Simulation summary

When NaScTe2 [No. 166] is calculated with hybrid DFT (HSE06), the calculated smallest direct gap is 2.159 eV and the hole mass (harmonic mean over directions) is 0.294 m_e.